We ran r2SCAN+rVV10 on the etch step *Ga + *OH + HF(g) + NH3(g) → *Ga-F + H2O(g) + NH3(g) (HF turning OH into H2O, with NH3 as the proton's relay) on (10-10)-oriented GaN with one Ga–OH bond per surface Ga and one N–H bond per surface N (0.99 nm² cell) (remark: the saddle covers only a later part of the step; so low a frequency is only rough) and found that its ν_imag(TS) (lower bound) is 63 cm⁻¹.
When the reaction O-InMe(dmp)* + H2O → O-In(OH)(dmp)* + CH4 (co-reactant's ligand exchange; following O-H* + InMe2(dmp) → O-InMe(dmp)* + CH4; the grafted In is bonded to one O of the surface; dmp = 3-dimethylaminopropyl) on α-cristobalite SiO2(101) with a single-silanol surface concentration of 4.9 × 10¹⁴ cm⁻² (1.63 nm² cell) is calculated with r2SCAN+rVV10, the lower bound for the imaginary frequency ν‡ at the saddle point is 1151 cm⁻¹.
We ran r2SCAN+rVV10 on the reaction AsH* → As* + H* (decomposition of an adsorbed fragment; the group's H moves to a surface Ge atom that is two bonds from its site) bridging the two atoms of one dimer (Ge and Ge) on otherwise clean Si(001)-(2×1) surface whose top layer is Ge (2.36 nm² cell) and found that its lower bound for the imaginary frequency ν‡ at the saddle point is 532 cm⁻¹.
We ran r2SCAN+rVV10 on the etch step (*Si)2(*SiCl)CCl + HCl(g) → (*Si)2CHCl + *SiCl2 (HCl breaking the C-Si dimer bond; C in place of the reacting Si atom) on Si(100)-(2×1), with one Cl on each dimer atom (1.18 nm² cell) (remark: so low a frequency is only rough) and found that its ν_imag(TS) (lower bound) is 188 cm⁻¹.
When the reaction O-Ta(NMe2)4* + H2O → O-Ta(NMe2)3(OH)* + HNMe2 (co-reactant's ligand exchange; following O-H* + Ta(NMe2)5 → O-Ta(NMe2)4* + HNMe2; the grafted Ta is bonded to one O and one OH of the surface) on amorphous Ta2O5 with 4.7 OH groups per square nanometer (1.27 nm² cell) is calculated with r2SCAN+rVV10 (remark: one patch of a glass that a learned potential made), the lower bound on the imaginary vibrational wavenumber of the transition state is 199 cm⁻¹.
When the reaction Ga(C2H5)3(g) → Ga(C2H5)2* + C2H5* (dissociative adsorption; Ga(C2H5)2 goes to the P atom and C2H5 to the In atom) at two bonded surface atoms (bare In and bare P) on clean InP(110) (1.47 nm² cell) is calculated with r2SCAN+rVV10 (remark: so low a frequency is only rough), the lower bound for the imaginary frequency ν‡ at the saddle point is 49 cm⁻¹.
We ran r2SCAN+rVV10 on the reaction Ta(NtBu)(NEt2)3 → Ta(NtBu)(NEt2)2* + NEt2* (dissociative adsorption) on bare α-Al2O3(0001) (1.37 nm² cell) (remark: so low a frequency is only rough) and found that its lower bound for the imaginary frequency ν‡ at the saddle point is 46 cm⁻¹.